Simulation summary

α-cristobalite SiO2(101) with 4.9 single silanols per nm², band of the rock of CH3 bonded to Si (the lower in wavenumber of 2 such; one mode per cell) at the reacting site after the step O-H* + SiMe3(NEt2) → O-SiMe2(NEt2)* + CH4, 1.6 nm² cell; DFT (PBEsol) (remark: not checked against measurements; the product may have lower forms; rough, from few k-points); infrared intensity (per cell, summed over both in-plane directions) 13 km/mol